Calculated properties

reactant complex of the gas-phase abstraction CuCl + SiCl3 → Cu + SiCl4, multiplicity: doublet by ωB97X-D3(BJ) -> fragment spin population of reactant 1 0.46
product adduct in the gas-phase ligand-exchange reaction of PtF₆ with AlH(CH₃)₂ to give PtHF₅ and Al(CH₃)₂F, 2S+1 = 3 by ωB97X-D3(BJ) -> fragment spin population of reactant 1 0.98
the reactant complex of the gas-phase abstraction TaBr5 + SiH3 → TaBr4 + SiH3Br, doublet by ωB97X-D3(BJ) -> fragment spin population of reactant 1 0.10
the transition state of the gas-phase ligand exchange MoH2Cp2 + AlH3 → MoH3Cp + AlH2Cp, triplet path by ωB97X-D3(BJ) -> fragment spin population of reactant 1 1.95
transition structure for forming ScBr₂ and SiH₃Br from ScBr₃ and SiH₃ by gas-phase abstraction, doublet PES by ωB97X-D3(BJ) -> fragment spin population of reactant 1 0.67